{"compound": "a-HfO2 with a surface OH coverage of 6.7 per nm²", "system": "HfCl4 adsorbed on a full inhibitor layer of (dimethylamino)trimethylsilane (bound by SiMe3(NMe2) + H* → SiC3H9* + C2H7N; 2.5 per nm²), less one molecule per cell,, cell footprint 1.19 nm²", "method": "transition-state theory on ωB97M-V//r²SCAN+rVV10", "remark": "not checked against measurements; one patch of a glass that a learned potential made; with estimated vibrations", "Arrhenius activation energy of molecular desorption (250 °C) [eV]": 2.59, "log10 of the rate constant of molecular desorption in s⁻¹ (150 °C)": -12.7, "log10 of the rate constant of molecular desorption in s⁻¹ (250 °C)": -6.8, "log10 of the rate constant of molecular desorption in s⁻¹ (350 °C)": -2.8}
{"compound": "wurtzite-structure (B4) CoO(0001) with 5.7 bridging OH per nm², standing in for the native oxide of cobalt", "system": "H2O adsorbed on a full inhibitor layer of acetylacetone (enol) (bound by Hacac + OH* → C5H7O2* + H2O; 2.8 per nm²), cell footprint 1.40 nm²", "method": "transition-state theory on optB88-vdW//r²SCAN+rVV10", "remark": "r2SCAN+rVV10 missed its lab check on layers' densities and losses; includes a rearrangement of the surface; this method nearly closes the oxide's gap", "Arrhenius activation energy of molecular desorption (250 °C) [eV]": 1.03, "log10 of the rate constant of molecular desorption in s⁻¹ (150 °C)": 4.9, "log10 of the rate constant of molecular desorption in s⁻¹ (250 °C)": 7.3, "log10 of the rate constant of molecular desorption in s⁻¹ (350 °C)": 8.9, "log10 of the rate constant of molecular desorption in s⁻¹ (450 °C)": 10.0}
{"compound": "amorphous SiO2 with 4.1 OH per nm²", "system": "WCl5 adsorbed on a full inhibitor layer of bis(dimethylamino)dimethylsilane (bound by SiMe2(NMe2)2 + H* → SiC4H12N* + C2H7N; 2.1 per nm²), less one molecule per cell,, 1.45 nm² cell", "method": "transition-state theory on HSE06-D3(BJ)//r²SCAN+rVV10", "remark": "not checked against measurements; a better pose may have been missed; one patch of a glass that a learned potential made; the reference layer relaxed to a lower form; the slab has a lower form; with estimated vibrations", "Arrhenius activation energy of molecular desorption (400 °C) [eV]": 0.95, "log10 of the rate constant of molecular desorption in s⁻¹ (250 °C)": 8.4, "log10 of the rate constant of molecular desorption in s⁻¹ (400 °C)": 10.5, "log10 of the rate constant of molecular desorption in s⁻¹ (550 °C)": 11.8}
{"compound": "a-Al2O3 with a surface OH coverage of 7.2 per nm²", "system": "WCl5 adsorbed on a full inhibitor layer of acetylacetone (enol) (bound by Hacac + OH* → C5H7O2* + H2O; 3.6 per nm²), less one molecule per cell,, cell footprint 1.11 nm²", "method": "transition-state theory on rev-vdW-DF2//r²SCAN+rVV10", "remark": "not checked against measurements; one patch of a glass that a learned potential made; the slab has a lower form; with estimated vibrations", "Arrhenius activation energy of molecular desorption (400 °C) [eV]": 0.77, "log10 of the rate constant of molecular desorption in s⁻¹ (250 °C)": 10.6, "log10 of the rate constant of molecular desorption in s⁻¹ (400 °C)": 12.3}